[r2SCAN+rVV10] titanium tantalum germanide TiTaGe [I4/mmm, no. 139]: energy of formation = -0.54 eV per atom
[DFT (LDA)] β-V2O5 [P21/m] (remark: doubtful: it includes the strain energy of another functional's geometry): energy of formation = -2.60 eV per atom [experimental value: V2O5 (Pmmn): formation enthalpy -370.6 kcal/mol (298.15 K)]
[SevenNet-0 (machine-learned potential)] calcium pyrotantalate (Ca2Ta2O7) [C2/m, no. 12]: energy of formation = -3.08 eV per atom
[rVV10] TaBrCl [P3m1] (remark: doubtful: the cells may be in different spin or electronic states, so their differences needn't come from the stated change): energy of formation = -0.80 eV per atom
[BEEF-vdW] VPd5 intermetallic [Cmmm, no. 65]: energy of formation = -0.18 eV per atom
[rMS-RPBEl] BaZn2PtAu intermetallic [I4mm, no. 107]: energy of formation = -0.54 eV per atom
[PET-OMat-S (machine-learned potential)] zirconium titanium carbide ZrTi5C6 [P-3m1, no. 164]: energy of formation = -0.84 eV per atom
[DFT-r2SCAN] ordered AgZnAl0.5Ga0.5Te3 [P1, no. 1]: energy of formation = -0.43 eV per atom